{"formula": "orthorhombic BaTeF6", "sg": "Fdd2", "case": "-2% uniaxial strain along [010]", "xc": "PBEsol", "strain energy [meV per atom]": 1.737, "uniaxial stress (tension positive) [GPa]": -1.492}